Within vdW-DF, neutral V$_\text{Si}$ (next to 2 C) in CSi$_{3}$ (space group P$\bar{4}$m2) (32-atom cell) is found to have a density of states within about 0.4 eV of the Fermi level of 0.198 states/eV per atom. Within GGA-PBE, Rb$_\text{Cs}$ in tetragonal CsO$_{2}$ (1 in 8) (remark: doubtful) is found to have a density of states within about 0.4 eV of the Fermi level of 1.325 states/eV per atom. Neutral V$_\text{Al}$ in Zr$_{3}$Ta$_{3}$Al$_{2}$C$_{4}$ (space group P$\bar{3}$m1) (36-atom cell) was studied in r²SCAN, where its density of states within about 0.4 eV of the Fermi level equals 0.409 states/eV per atom. Within TPSS, Ti$_{4}$CN (space group I$\bar{4}$m2) is found to have a density of states within about 0.4 eV of the Fermi level of 0.597 states/eV per atom. A neutral Zr interstitial in rock-salt ZrC (space group Fm-3m) (54-atom cell) was studied in r²SCAN, where its density of states within about 0.4 eV of the Fermi level equals 0.185 states/eV per atom. Nb substituting for Mo (site 2 of 2) in Mo3VS8 (space group Imm2) (1 in 6) was studied in r2SCAN+D3(BJ)-ATM (remark: doubtful), where its density of states within about 0.4 eV of the Fermi level equals 0.223 states/eV per atom, its spin polarisation near the Fermi level equals -32.57 % and its net spin moment of the cell equals 2.265 μB. NiPS$_{4}$ (space group C2/m) was studied in rVV10, where its density of states within about 0.4 eV of the Fermi level equals 0.387 states/eV per atom, its spin polarisation near the Fermi level equals 38.46 % and its largest spin moment on one atom equals 0.579 μB. Within GGA-PBEsol, Ni$_{3}$Sb$_{4}$ (space group C2/m) is found to have a density of states within about 0.4 eV of the Fermi level of 0.517 states/eV per atom. Within AM05, Bi substituting for Ru in RuO2 (space group P42/mnm) (25% Bi) is found to have a density of states within about 0.4 eV of the Fermi level of 0.643 states/eV per atom. Within GGA-PBE, a neutral Co-on-Al antisite in CoAl2 (space group P-3m1) (27-atom cell) is found to have a density of states within about 0.4 eV of the Fermi level of 0.725 states/eV per atom, a spin polarisation near the Fermi level of -22.59 %, a net spin moment of the cell of 5.475 μB and a largest spin moment on one atom of 0.856 μB. Within GGA-PBEsol, C substituting for N (site 3 of 5) in TaNb4N5 (space group Amm2) (20% C) is found to have a density of states within about 0.4 eV of the Fermi level of 0.333 states/eV per atom. Within GGA-PBE, neutral V$_\text{Nb}$ in TaNbC (space group P3m1) (27-atom cell) is found to have a density of states within about 0.4 eV of the Fermi level of 0.452 states/eV per atom. MnFe$_{2}$Co$_{2}$ (space group Imm2) was studied in GGA-PBEsol (remark: doubtful), where its density of states within about 0.4 eV of the Fermi level equals 1.521 states/eV per atom, its spin polarisation near the Fermi level equals 0.91 % and its largest spin moment on one atom equals 1.606 μB. Neutral N$_\text{i}$ in W$_{2}$B (space group I4/mcm) (24-atom cell) was studied in r2SCAN+SOC, where its density of states within about 0.4 eV of the Fermi level equals 0.463 states/eV per atom. Neutral V$_\text{Si}$ in Heusler Ni$_{2}$MnSi (32-atom cell) was studied in SCAN, where its density of states within about 0.4 eV of the Fermi level equals 0.565 states/eV per atom, its spin polarisation near the Fermi level equals -26.46 % and its largest spin moment on one atom equals 3.663 μB. Within r²SCAN, Ga substituting for Si (next to 4 C) in Si4C3Ge (space group Pm) (1 in 16) is found to have a density of states within about 0.4 eV of the Fermi level of 0.051 states/eV per atom.